Calculated properties

an N vacancy with added F near the interface of Si3N4 on the polar faces of GaN (1.5 Å into the amorphous Si3N4 from interface 1, the Ga face, (0001), of GaN against Si3N4) was studied in TASK (remark: one site in one model; one charge is only metastable; the glass itself may hold the carrier; the defect moves or rebonds away from this site; the same calculation in HSE06 missed its lab check), where its transition level above valence band of GaN (+1/0) equals 0.53 eV.

Within TASK, O_i at the SiO2/GaN interface for both polarities of GaN (0.2 Å into the GaN from interface 1, the Ga face, (0001), of GaN against SiO2, bonded to 2 Ga + 1 N at charge +2, bonded to 3 Ga at charge -2) (remark: one site in one model; a metastable level in HSE06; the same calculation in HSE06 missed its lab check) is found to have a transition level above valence band of GaN (0/-1) of 1.36 eV and a transition level above valence band of GaN (-1/-2) of 1.50 eV.

an H interstitial near where Al2SiO5 meets the (0001) face of GaN (5.1 Å from interface 2 toward the GaN bulk, N-polar GaN(000-1) in contact with Al2SiO5, +1 charge state bonded to 1 N, -1 charge state bonded to 3 Ga) was studied in HISS (remark: one site in one model; the same calculation in HSE06 missed its lab check), where its transition level above valence band of GaN (+1/-1) equals 3.75 eV.

V_N defect in the interface region of Al2O3 on GaN(0001) (4.1 Å inside GaN from interface 1, Al2O3/GaN on the (0001) Ga face) was studied in r2SCAN meta-GGA (remark: one site in one model; the same calculation in HSE06 missed its lab check), where its transition level above valence band of GaN (+1/0) equals 2.29 eV.

Within HISS, an Al vacancy near the interface of pseudomorphic Al0.25Ga0.75N on GaN(0001) (in Al0.25Ga0.75N, 1.0 Å from interface 2 (GaN (000-1), N face, against Al0.25Ga0.75N), 4 N neighbours) (remark: one site in one model; a metastable level in HSE06; the defect moves or rebonds away from this site; the same calculation in HSE06 missed its lab check) is found to have a transition level above valence band of GaN (+3/+2) of 1.56 eV.

Within HSE06 hybrid DFT, V_Ga near the HfO2/(0001)-oriented GaN interface (interface 1: Ga-polar GaN(0001) against HfO2, site 3.5 Å into GaN with 4 N neighbours) (remark: one site in one model; the defect moves or rebonds away from this site; includes a wider rearrangement of the stack; this method missed its lab check) is found to have a transition level above valence band of GaN (+3/+2) of 1.32 eV, a transition level below conduction band of GaN (+3/+2) of 1.89 eV, a transition level above valence band of amorphous HfO2 (+3/+2) of 2.41 eV, a transition level below conduction band of amorphous HfO2 (+3/+2) of 3.14 eV, a transition level above valence band of GaN (+2/-2) of 1.67 eV and a transition level below conduction band of GaN (+2/-2) of 1.54 eV.